compound, space group, system, theory, result
Hf3PtCu2Zn3 intermetallic, P-62m, "(10-10) surface plane, 11.8 Å film", GAM, density of states N(E) averaged over approximately E_F ± 0.2 eV 0.986 states/eV per atom
In8Se (indium selenide), I4/mmm, -, DFT (PBEsol), density of states N(E) averaged over approximately E_F ± 0.2 eV 0.457 states/eV per atom
TiV3, Cmcm, -, r²SCAN+rVV10, density of states N(E) averaged over approximately E_F ± 0.2 eV 1.539 states/eV per atom
MgZr3 intermetallic, Pmmn, -, WC, density of states N(E) averaged over approximately E_F ± 0.2 eV 0.982 states/eV per atom
CrPdP, P-62m, "(10-10) surface, 10.9 Å film", DFT (PBEsol), density of states N(E) averaged over approximately E_F ± 0.2 eV 0.439 states/eV per atom; spin polarisation in the vicinity of the Fermi level 52.81 %; maximum site-projected spin moment 3.172 μB
NbCo4Al5 intermetallic, P4/mmm, -, r2SCAN meta-GGA, density of states N(E) averaged over approximately E_F ± 0.2 eV 0.469 states/eV per atom
MgIr2Sn2 intermetallic, -, "thin film exposing the (10-10) face, about 12 Å thick (on the ordered crystal's own axes), with Ru for the outermost Ir", DFT (PBEsol), density of states N(E) averaged over approximately E_F ± 0.2 eV 0.573 states/eV per atom
Ag2V3S6Te(10-10) surface, P-62m, 9.4 Å film, SG4, density of states N(E) averaged over approximately E_F ± 0.2 eV 0.441 states/eV per atom
LaRuGe (lanthanum ruthenium germanide), P4/nmm, -, HSE06 hybrid DFT, density of states N(E) averaged over approximately E_F ± 0.2 eV 0.654 states/eV per atom
HfTi2Ga2, P4/mbm, -, SG4, density of states N(E) averaged over approximately E_F ± 0.2 eV 1.005 states/eV per atom
La5InSe4 (lanthanum indium selenide), I4/m, "(100) surface plane, 9.7 Å film", DFT (PBEsol), density of states N(E) averaged over approximately E_F ± 0.2 eV 0.619 states/eV per atom
La2Ni2Ga, Cmmm, -, DFT-LDA, density of states N(E) averaged over approximately E_F ± 0.2 eV 0.721 states/eV per atom